Simulation summary

Formula; Symmetry; Method; Remark; Result
AuBr6Cs; R-3, rhombohedral; r2SCAN+D3(BJ)-ATM; doubtful; orientationally averaged effective hole mass (harmonic average) 1.872 m0
Ga4CO4; I-4; r²SCAN; doubtful; orientationally averaged effective hole mass (harmonic average) 1.133 m0
Pb5S2Se2Te; R3m, rhombohedral; r²SCAN; doubtful; orientationally averaged effective hole mass (harmonic average) 0.148 m0
GaInMgS2Te2; P1, triclinic; GGA-PBEsol; -; "orientationally averaged effective hole mass (harmonic average) 0.303 m0; polycrystalline shear modulus in the Voigt-Reuss-Hill approximation 16.13 GPa; Hill Young's modulus EH 41.25 GPa; Hill-averaged Poisson ratio 0.278; vL (polycrystal) 3.416 km s⁻¹"
BrF3PdRb2; Amm2, orthorhombic; r²SCAN; doubtful; orientationally averaged effective hole mass (harmonic average) 2.391 m0
Be3MgSe3Te; Pmm2, orthorhombic; rMS-RPBEl; -; orientationally averaged effective hole mass (harmonic average) 0.464 m0
CdCs2P2Zn; P-6m2, hexagonal; r²SCAN; -; orientationally averaged effective hole mass (harmonic average) 0.189 m0
Mg2PbSnS4; P2/m; GGA-PBEsol; -; "orientationally averaged effective hole mass (harmonic average) 0.320 m0; polycrystalline shear modulus in the Voigt-Reuss-Hill approximation 35.17 GPa; Hill Young's modulus EH 90.09 GPa; Hill-averaged Poisson ratio 0.281; vL (polycrystal) 4.840 km s⁻¹"